DFT results

When Sr2Ni3PdGe4 (space group No. 115) is calculated with r2SCAN meta-GGA, the C11 is 158 GPa, the C12 is 46.4 GPa, the C13 is 74.1 GPa, the C33 is 135 GPa, the C44 is 57.6 GPa and the C66 is 27.9 GPa.
We ran r2SCAN+rVV10 shifted to the HSE06 gap on HgCdBr2 (space group No. 166) and found that its long-wavelength limit of the optical refractive index n_∞ is 2.18, its ε_∞ is 4.76, its index of refraction at 589 nm is 2.31, its Δn (long-wavelength limit) is 0.023, its birefringence at 589 nm is 0.025 and its direct optical absorption onset E_onset at 1 μm⁻¹ is 3.00 eV.
We ran r2SCAN meta-GGA on Rb2Ti2O5 (space group No. 12) and found that its b-axis electron effective mass is 1.8 m0 and its conduction-band effective mass along a is 3.6 m0.
We ran r2SCAN meta-GGA on the 193Ir Mössbauer spectrum of Y2FeIrSi2 (space group P-4m2) and found that its δ(Ir) relative to metallic Ir is 0.69 mm/s.
When BaSrMg2Ge2 (space group No. 99) is calculated with r2SCAN meta-GGA, the reflectivity (450 nm) is 51 %, the reflectivity (550 nm) is 52 %, the reflectivity (633 nm) is 47 % and the reflectivity (650 nm) is 46 %.
When HfCo2Pd (space group No. 123) is calculated with r2SCAN meta-GGA, the optical dielectric constant (real part, 633 nm) is 22 and the imaginary relative permittivity (2nk) at 633 nm is 29.
We ran r2SCAN meta-GGA on Hf2NiPdCu2Al2 (space group P-4m2) and found that its reflectance dip wavelength is 500 nm and its reflectance at the dip minimum is 36 %.
When C26H16N4O4 (space group P-1) is calculated with r2SCAN+rVV10 shifted to the HSE06 gap, the refractive index for 589 nm light polarised at an angle of 58° to the a-axis is 1.77, the refractive index for 589 nm light polarised at an angle of 45° to the a-axis is 2.09 and the principal refractive index at 589 nm (axis inclined 31° to c) is 2.39.